## m-HfO₂, Al-F pair (Al_Hf–F_O), charge +1, spin 1/2, on the O site with 3 Hf at a mean 2.08 Å, about C1 symmetry, nucleus: O with 3 Hf at 2.12 to 2.21 Å and 1 O at 2.40 Å, with the most spin
r2SCAN on HSE06 geometries results
remark: a lower, rearranged state exists; in a test radical the isotropic part was over 25% off the all-electron value
¹⁷O Fermi contact term: -87.0 MHz
anisotropic ¹⁷O hyperfine coupling constant b (A∥ = a + 2b): -99.5 MHz

## low quartz (SiO₂), Mg-P pair (Mg_Si–P_Si), charge 0, spin 1/2, about C1 symmetry, nucleus: O with 2 Si at 1.60 to 1.62 Å, 2.57 Å from the atom with the most spin
HSE06 results
remark: HSE06, which gave the structure, may spread the hole too far
¹⁷O Fermi contact term: -2.41 MHz
anisotropic ¹⁷O hyperfine coupling constant b (A∥ = a + 2b): -10.2 MHz
C_Q(¹⁷O): -5.25 MHz
η_Q: 0.44
Voronoi atomic spin population ρ: 0.053 electrons
s contribution to the site's PAW-sphere spin magnetisation: 0.001 electrons